DFT results

According to HSE06@PBE, trigonal GaBN2 in P3m1 ((0001) plane strained biaxially by +1.6%, remaining dimensions unchanged) has a calculated E_g (direct) of 4.409 eV.

At the GW (G₀W₀@PBE) level, rhombohedral YScO3 in R32 shows a calculated E_g (direct) of 6.428 eV.

At the LAK level, monoclinic YSc2AlN4 in Pm (same cell size and shape as YGa2AlN4) shows a calculated E_g (direct) of 3.010 eV.

At the HSE06@PBE level, monoclinic Ga5AlAs6 in Cm (-0.75% (001) biaxial strain) shows a calculated E_g (direct) of 1.126 eV.

At the DFT (PBE) level, BaCaTi2O6 in P4/mmm shows a calculated E_g (direct) of 2.089 eV.

At the DFT (PBE) level, monoclinic Sc2InAlN4 in Cm (pressure: 10 GPa) shows a calculated E_g (direct) of 1.593 eV.

At the HSE06@PBE level, orthorhombic CaBr2 shows a calculated E_g (direct) of 5.966 eV.

According to PBE0@PBE, monoclinic W2Mo2Se7Te in Pm (+1% (001) biaxial strain) has a calculated E_g (direct) of 2.199 eV.

At the DFT (PBEsol) level, a sheet of AlN shows a calculated E_g (direct) of 3.668 eV.

At the hybrid DFT (HSE06) level, rhombohedral Sc2GaAlSe6 in R3 shows a calculated E_g (direct) of 2.155 eV.

According to LAK, La2NiZnO6 in R-3 has a calculated E_g (direct) of 1.607 eV.

According to HSE06@PBE, a sheet of ordered In0.5Ga0.5S (same cell size and shape as InGaSe2) has a calculated E_g (direct) of 1.836 eV.